formula & symmetry & system & functional & remark & surface energy per unit area [J m⁻²] \\
\hline
MgCd$_2$SSe$_2$(11-20) slab & P3m1, no. 156 & film 9.7 angstroms in thickness & DFT (LDA) & doubtful: it includes the strain energy of another functional's geometry & 0.8 \\